When TlVF8 [Amm2] (+1% uniaxial deformation along [001]) is calculated with GW (G₀W₀@r2SCAN), the calculated energy gap is 4.1 eV.

We ran HSE06 on W4CoGaS8 [F-43m] and found that its calculated energy gap is 0.0 eV.